Computed values

Task: estimate the HSE result for the Nb-Co-Cu compound Nb2Co3Cu (R-3m).
Answer: electronic DOS in a window of about ±0.2 eV centered on the Fermi energy 0.551 states/eV per atom, G_H 108.1 GPa, isotropic Young's modulus in the Voigt–Reuss–Hill (VRH) scheme 279.7 GPa, elastic stiffness coefficient c11 376.5 GPa, elastic stiffness coefficient c12 121.4 GPa and elastic stiffness coefficient c13 159.9 GPa

Task: estimate the PET-OMat-S+D3(BJ) (machine-learned potential) result for hexagonal yttrium oxide (P-3m1) (-2% uniaxial deformation along [11-20]).
Answer: E_strained − E_unstrained 1.182 meV per atom and axial stress under uniaxial loading (tensile positive) -1.332 GPa

Q: What does rVV10 give for S5 Se3 Ta4 (Cm) (ordered Cm structure with 50% unlike-atom pairs)?
A: The volume is 21.6 Å3/atom.

Q: What does TASK give for LiYBr4 (lithium yttrium bromide) (P2/m) (remark: doubtful)?
A: The reciprocal of the direction-averaged inverse hole effective mass is 2.214 m_e.

Task: estimate the rSCAN result for C6H8I2N2Ni (P2/c).
Answer: calculated band gap 1.12 eV

Task: estimate the PET-OMat-S (machine-learned potential) result for the Mn-Co-Ga compound MnCo5Ga2 (I4/mmm) (biaxially strained by -2% in the (110) plane).
Answer: E_strained − E_unstrained 4.941 meV per atom and mean in-plane stress (negative in compression) -3.207 GPa

Task: estimate the r²SCAN result for Mg2CuAlS4 (I-42m).
Answer: theoretical density 2.720 g/cm³, mean nearest-neighbor separation 2.316 Å, cell parameter a 5.472 Å, lattice parameter c 10.90 Å and average of the 4 shortest interatomic distances from the Al site 2.264 Å

Q: What does PET-OMat-S (machine-learned potential) give for Na2BrI (P4/mmm)?
A: The elastic stiffness coefficient c44 is 7.45 GPa, the Hill-averaged Poisson ratio is 0.241, the speed of sound (longitudinal, polycrystalline) is 2.829 km/s, the polycrystalline shear wave velocity is 1.652 km/s and the θ_D from the mean sound velocity is 172.8 K.

Q: What does MACE-MPA-0 (machine-learned potential) give for Pt6SiSb (P4/mmm)?
A: The elastic stiffness coefficient c11 is 200.9 GPa, the elastic stiffness coefficient c12 is 249.3 GPa, the elastic stiffness coefficient c13 is 190.2 GPa, the elastic stiffness coefficient c33 is 265.8 GPa and the elastic stiffness coefficient c44 is 31.07 GPa.

Task: estimate the MACE-MPA-0 (machine-learned potential) result for the Ir-Ag-Cu-Al compound IrAgCuAl5 (P3m1).
Answer: volume 15.8 Å3/atom

Task: estimate the PET-MAD-S 1.6+D3(BJ) (machine-learned potential) result for SnZnS2 (tin zinc sulfide) (P3m1).
Answer: volume 23.7 Å3/atom

Q: What does SevenNet-l3i5 (machine-learned potential) give for KPbF3 (potassium lead fluoride) (Pm-3m) (remark: without LO-TO splitting)?
A: The highest phonon wavenumber at q = 0 (without LO–TO splitting) is 196 cm^-1.